Computed values

A15 Cr, substitutional Mn dopant (Mn$_{\mathrm{Cr}}$) (14-fold site), site fraction 1/32 by PBEsol => energy of substitution -0.03 eV
tetragonal AlRh$_6$V (P4/mmm, tetragonal), Au at the Rh position (Au$_{\mathrm{Rh}}$) (site 2 of 2), site fraction 1/24 by MS1 (remark: doubtful: it includes the strain energy of another functional's geometry) => energy of substitution 0.28 eV
Cu3N (Pm-3m), Ag substituting for Cu, 1 in 24 by HSE06 (remark: doubtful: it includes the strain energy of another functional's geometry) => energy of substitution 0.89 eV
Cd2Zn2S3Te (R3m), Se substituting for Te, 1 in 4 by r2SCAN+D3(BJ)-ATM+SOC => energy of substitution -0.86 eV
tetragonal MoSrO$_4$, Ga at the Mo position (Ga$_{\mathrm{Mo}}$), site fraction 1/4 by r2SCAN => energy of substitution 8.44 eV
hexagonal Sc$_5$Si$_3$ (P6$_3$/mcm, hexagonal), Pb at the Si position (Pb$_{\mathrm{Si}}$), site fraction 1/12 by r2SCAN+rVV10+SOC (remark: doubtful: it includes the strain energy of another functional's geometry) => energy of substitution 0.78 eV
tetragonal GaCu$_2$AgS$_4$ (I$\bar{4}$2m, tetragonal), P at the S position (P$_{\mathrm{S}}$), site fraction 1/16 by MACE-MPA-0 (machine-learned potential) => energy of substitution 1.10 eV
D022 Al$_3$V, Sn at the Al position (Sn$_{\mathrm{Al}}$) (site 2 of 2), site fraction 1/27 by mBEEF (remark: doubtful: it includes the strain energy of another functional's geometry) => energy of substitution 1.04 eV
Mg2LaAg (F-43m), Y substituting for La, 1 in 8 by LDA (remark: doubtful: it includes the strain energy of another functional's geometry) => energy of substitution 0.01 eV
hexagonal Al$_3$YC$_3$ (P6$_3$/mmc, hexagonal), Sn at the Al position (Sn$_{\mathrm{Al}}$) (3-fold site), site fraction 1/18 by LAK (remark: doubtful: it includes the strain energy of another functional's geometry) => energy of substitution 3.15 eV
Zr6CuGa2 (P31m), Ge substituting for Ga, 1 in 12 by PET-OMat-S (machine-learned potential) (remark: doubtful: it relaxed to a cell whose proportions differ from the given one's by over 8%) => energy of substitution -0.78 eV
Ca3Mg2Ga (C2/m), Cd substituting for Ga, 1 in 6 by PET-OMAD-S (machine-learned potential) => energy of substitution 0.18 eV
NbSe2 (P63/mmc), Bi substituting for Se (site 2 of 2), 1 in 32 by rev-vdW-DF2 (remark: doubtful: it includes the strain energy of another functional's geometry) => energy of substitution 2.04 eV
CoNiCuAl (F-43m), Ga substituting for Al, 1 in 8 by TM (remark: doubtful: it includes the strain energy of another functional's geometry) => energy of substitution 0.23 eV
hexagonal TiS (P$\bar{6}$m2, hexagonal), C at the S position (C$_{\mathrm{S}}$), site fraction 1/27 by SevenNet-0 (machine-learned potential) => energy of substitution 1.76 eV
tetragonal Al$_3$CuAg$_3$ (I4mm, tetragonal), Co at the Ag position (Co$_{\mathrm{Ag}}$) (next to 4 Ag, 5 Al and 4 Cu), site fraction 1/15 by r2SCAN => energy of substitution -0.17 eV